{"formula": "Ni2PtSi6 (132) surface", "sg": "#71", "case": "no spin", "xc": "LDA", "E_vac − E_F [eV]": 4.91}
{"formula": "NaCa3C16Cl3", "sg": "#156", "xc": "r2SCAN+rVV10", "magnetic moment [μB/atom]": 0.00}
{"formula": "AsS3", "sg": "#199", "xc": "r2SCAN+rVV10", "theoretical minimum direct band gap [eV]": 2.01}
{"formula": "LuNi3Cu2 (10-17) surface", "sg": "#160", "case": "no spin", "xc": "r²SCAN", "surface energy γ [J/m2]": 2.10}
{"formula": "NiAs-type MgTe", "sg": "P63/mmc", "experiment": "MgTe (phase not stated): cohesive energy = 132 kcal/mol, or 2.86 eV per atom (four-coordinate structure); MgTe (wurtzite, P63mc): density = 3.85 g/cm³", "xc": "r²SCAN", "crystal density [g/cc]": 4.80, "energy above the convex hull of competing phases [meV atom⁻¹]": 61, "cohesive energy E_c [eV/atom]": 2.99}
{"formula": "BaMgSn (001) surface", "sg": "#129", "xc": "r²SCAN", "E_vac − E_F [eV]": 1.73}
{"formula": "moncheite (platinum ditelluride)", "xc": "r2SCAN+D4", "compression modulus [GPa]": 54}
{"formula": "CaAs2O6", "sg": "#193", "xc": "r2SCAN+U, scaled to measurement", "r2SCAN+U-derived photon energy of Mn(II) emission [eV]": 2.60}